{"compound": "Pt2Si", "space_group": "I4/mmm", "system": "rearranged defect that began as C on Pt's site", "method": "PBEsol + defect scattering theory", "remark": "not checked against measurements; a host atom left its site as it relaxed", "residual resistivity in the dilute limit (averaged over directions) [μΩ cm per at.%]": 20.7}
{"compound": "IrCl3* dissociation to IrCl2* + Cl* on Zn/Ir(111) with 15.5 Zn atoms/nm²", "system": "1.03 nm² surface supercell", "method": "harmonic transition-state theory on r²SCAN+rVV10//rev-vdW-DF2", "remark": "the same calculation in rev-vdW-DF2 missed its lab check on clean surfaces' barriers; it may split as it lands; may be too fast, as any rise to the separated fragments isn't counted", "log10 of the forward rate constant in s⁻¹ (200 °C)": 11.5, "log10 of the forward rate constant in s⁻¹ (300 °C)": 11.7, "log10 of the forward rate constant in s⁻¹ (400 °C)": 11.8}
{"compound": "free-standing (112) slab of tetragonal (P42/nmc) Hf0.5Zr0.5O2 with 8 cation layers", "system": "indexing cell: 3.6 × 3.6 × 5.2 Å, cation order: alternating Hf/Zr planes, NH3 coverage: 1 per 37 Å² cell on each face", "method": "one-shot HSE06 on r²SCAN+rVV10 orbitals and geometries", "remark": "not checked against measurements; it may have no barrier to the lower form; only metastable", "surface energy (mean of both faces, relative to the crystal and free NH3 at 0 K) [J/m2]": 0.9, "energy relative to the bulk monoclinic (P21/c) phase and free NH3 at 0 K [meV per cation]": 377.9}
{"compound": "wurtzite AlN", "space_group": "P6_3mc, hexagonal", "system": "Li_Al, total spin moment of 2 μB in the 0 charge state and 1 μB in the -1 charge state", "method": "DD-r²SCAN", "remark": "from an extrapolated curve; such barriers missed their lab check, and real ones can be far lower", "classical capture barrier from the configuration-coordinate curves (hole capture at charge -1) [eV]": 0.30}
{"compound": "β-Si3N4(0001) with 6.0 OH and 6.0 NH per nm²", "system": "band of the bend of NH bonded to two Si (mixed with the torsion of OH bonded to Si; the lower in wavenumber of 2 such; 2 modes per cell) at the reacting site before the step O-H* + HfCl4 → O-HfCl3* + HCl, 1.5 nm² cell", "method": "rev-vdW-DF2", "remark": "not checked against measurements", "infrared intensity (per cell, field normal to the surface) [km/mol]": 6.6}
{"compound": "amorphous In-Ga-Zn oxide (In:Ga:Zn = 1:1:2)", "system": "O atom (bonded to 1 In, 1 Ga and 2 Zn; 3.57 Å from the defect) at an O vacancy (charge +2; the missing O was bonded to 2 In and 2 Zn; nearest metals Zn at 2.3 Å, In at 2.3 Å, In at 2.4 Å, Zn at 2.9 Å and Zn at 3.2 Å)", "method": "DFT-r2SCAN", "remark": "such values missed their lab check; a learned potential made the glass; includes a lasting rearrangement of the glass", "quadrupole coupling C_Q of ¹⁷O [MHz]": 4.15, "field-gradient asymmetry η": 0.62}
{"compound": "In-Ga-Zn oxide (amorphous, 5:1:3 metal atomic ratio)", "system": "O atom (bonded to 3 In and 1 Zn; 3.00 Å from the defect) at an O vacancy holding one H (charge -1; as H on metal; the missing O was bonded to 2 In and 2 Zn; nearest metals Zn at 1.7 Å, Zn at 2.0 Å, In at 2.3 Å, In at 2.4 Å and Ga at 3.5 Å)", "method": "HSE06 on r²SCAN geometries", "remark": "such values missed their lab check; a learned potential made the glass; it may ionize in a larger cell; metals trap two of the electrons, and in HSE06 such forms are almost never as stable as charge +1; the sign means little, as η is near 1", "quadrupole coupling C_Q of ¹⁷O [MHz]": -2.02}
{"compound": "[AsO2(C3H2O4)(OH)]²⁻(aq)", "system": "tetrahedral, singlet, ligand bound by 1 carboxyl O; ligand, in any protonation state: malonate", "method": "B3LYP-D4/C-PCM with no outer waters", "bond length from As to the ligand's carboxyl O [Å]": 1.864, "bond length from As to oxo [Å]": 1.654, "bond length from As to hydroxide [Å]": 1.749}
{"compound": "aqueous conversion of [Ce(H3SiO4)2(H2O)6]²⁺ (dodecahedral, singlet, ligand bound by 2 O, protonated at O ×6) to [Ce(H3SiO4)2(H2O)5]²⁺ (dodecahedral, singlet, ligand bound by 2 O and 1 OH, protonated at O ×5 and coordinated O)", "system": "balanced by liquid water; ligand, in any protonation state: silicate", "method": "r²SCAN-D4/SMD//B3LYP-D4 with no outer waters", "remark": "not checked against measurements", "standard Gibbs energy change at 25 °C [kJ/mol]": 11.7}
{"compound": "zinc blende Si0.5Ge0.5", "system": "W_i, an ordered alloy, charge +1, spin 1/2, about C3v symmetry, nucleus: Si with 4 Ge at 2.40 to 2.51 Å and 1 W at 2.44 Å, 2.44 Å from the atom with the most spin, mean of 3 alike", "method": "DFT-HSE06", "remark": "sensitive to the k-mesh; the isotropic part lacks core polarization", "isotropic ²⁹Si hyperfine coupling a [MHz]": 8.04, "axial ²⁹Si hyperfine coupling b (A∥ = a + 2b) [MHz]": -1.05}
{"compound": "isolated Ag adatom at the B-type step (triangular microfacet) on Ti(0001)", "method": "r²SCAN+rVV10", "energy at the step's foot relative to the terrace [eV]": -0.358}
{"compound": "interstitial Cl in amorphous In-Ga-Zn oxide (In:Ga:Zn = 1:2:1)", "system": "at a site where it rests at charge -1 as a chloride ion, with Cl bonded to Ga at 2.39 Å, Zn at 2.43 Å, Fermi level at the conduction band minimum, against ½Cl2", "method": "DD-PBE0", "remark": "a learned potential made the glass; not checked against measurements; one site in one model; includes a lasting rearrangement of the glass", "formation energy (charge -1) [eV]": -1.27}
{"compound": "wurtzite ZnO", "space_group": "P63mc", "system": "Rh on Zn's site, charge +1, spin 1, about C3v symmetry, nucleus: O with 3 Zn at 2.01 Å and 1 Rh at 2.07 Å, 2.07 Å from the atom with the most spin", "method": "r²SCAN on HSE06 geometries", "quadrupole coupling eQVzz/h of ¹⁷O [MHz]": -3.24, "net spin on the atom (in its Voronoi cell) [electrons]": -0.003}
{"compound": "hafnon (HfSiO4)", "system": "Co interstitial migration, path: the lowest for long-range travel along one line, charge 0", "method": "DD-r²SCAN", "remark": "a rival form or path lies close; the supercell may bias an open shell's anisotropy; not checked against measurements", "lowest principal value of the saddle's elastic dipole less the ground state's orientation average (positive if it expands the crystal) [eV]": -3.5, "middle principal value of the saddle's elastic dipole less the ground state's orientation average (positive if it expands the crystal) [eV]": -1.2, "highest principal value of the saddle's elastic dipole less the ground state's orientation average (positive if it expands the crystal) [eV]": 6.4}
{"compound": "the reaction CH3C(O)2CHC(O)O* + O* → CH3C(O)2CC(O)O* + OH* on Rh(100)", "method": "optB88-vdW//rev-vdW-DF2", "remark": "the same calculation in rev-vdW-DF2 missed its lab check", "activation barrier from the separately adsorbed reactants [eV]": 1.74}
{"compound": "8-formula-unit BaZrO3 perovskite supercell with 1 Nb substituted for Zr and 1 N for O", "system": "minimum-energy configuration among those examined, symmetry P4, at zero applied stress", "method": "r²SCAN+rVV10", "remark": "not checked against measurements", "mean bond length of Ba [Å]": 2.957, "shortest bond of Ba [Å]": 2.876, "effective coordination number of Ba": 11.9, "largest displacement of Ba from its ideal site [Å]": 0.05, "mean bond length of Zr [Å]": 2.098, "shortest bond of Zr [Å]": 2.050}
{"compound": "diamond cubic Si", "space_group": "Fd-3m", "system": "W on Si's site, neutral, 2 unpaired electrons", "method": "HSE06 (partly with r²SCAN force constants) + T-matrix", "remark": "not checked against measurements; leaves out scattering by the defect's spin or reorientation; from a small supercell, whose images affect the defect strongly", "lowest resonant phonon-scattering frequency (sharp or broad, from the scattering phase shifts) [THz]": 2.1}
{"compound": "pristine RuAl(110)", "system": "ordered monolayer of the alkyne C8H6 (R-C≡CH → RCC* + ½ H2, R = phenyl), Γ = 3.19 molecules nm⁻², 2/cell", "method": "BEEF-vdW on rev-vdW-DF2 geometries", "remark": "not checked against measurements; r2SCAN+rVV10's magnetism here may be an artefact", "reaction energy per molecule (from the uncoated surface and the gas, negative if favourable) [eV]": -1.98, "work function of the uncoated surface [eV]": 4.91}
{"compound": "monolayer SnSSe on monolayer SnSe2, Se-Sn-S from the bottom, in AbC AbC stacking", "system": "bottom-up stacking notation, uppercase anions, strained into a commensurate 1×1 cell", "method": "HSE06 on r²SCAN+rVV10 geometries", "remark": "not checked against measurements", "valence band maximum relative to the vacuum above (at 0.24 of the way from Γ to M) [eV]": -6.744, "share of the valence band maximum on layer 1 from the bottom [%]": 96, "share of the valence band maximum on layer 2 from the bottom [%]": 4, "conduction band minimum relative to the vacuum above (at M) [eV]": -5.352, "share of the conduction band minimum on layer 1 from the bottom [%]": 68, "share of the conduction band minimum on layer 2 from the bottom [%]": 32}
{"compound": "AlH(CH3)2 + H2O2 → AlH(CH3)(OOH) + CH4 protolysis transition state in the gas phase", "system": "on the singlet surface", "method": "ωB97X-D3(BJ)", "H-C distance (forming bond) [Å]": 1.50, "H-C Mayer bond order (forming bond)": 0.36}
{"compound": "m-HfO2", "system": "Li_i-N_O complex, charge +1, spin 1/2, on the O site with 3 Hf at a mean 2.08 Å, about C1 symmetry, nucleus: O with 3 Hf at 2.07 to 2.15 Å and 1 Li at 2.27 Å, 2.67 Å from the atom with the most spin", "method": "DFT-HSE06", "remark": "this charge is never the stable one", "principal ¹⁷O hyperfine value (smallest in size) [MHz]": -7.80, "principal ¹⁷O hyperfine value (middle in size) [MHz]": -7.99, "principal ¹⁷O hyperfine value (largest in size) [MHz]": -27.4, "core-polarization part of the isotropic ¹⁷O hyperfine coupling [MHz]": 5.20}
{"compound": "TiF4 + CH3CH2OH → Ti(CH3CH2O)F3 + HF protolysis transition state in the gas phase", "system": "on the singlet surface", "method": "ωB97X-D3(BJ)", "magnitude of the imaginary frequency [cm-1]": 602, "total Hirshfeld charge on the first reactant's atoms [e]": -0.14}
{"compound": "4H-SiC", "system": "Sc_Si-F_C complex, 4H polytype, charge +1, spin 1/2, on the hexagonal site of C and the quasi-cubic site of Si, about Cs symmetry, nucleus: Sc with 4 C at 2.08 to 2.94 Å and 1 F at 2.12 Å, part of the defect, 3.0 Å from the atom with the most spin", "method": "DD-PBE0 on HSE06 geometries", "net spin on the atom (in its Voronoi cell) [electrons]": 0.099}
{"compound": "galena (PbS)", "space_group": "Fm-3m, cubic", "system": "K_i", "method": "DD-RSH-CAM", "distance from the K atom to its nearest neighbour, S (charge +1) [Å]": 2.87}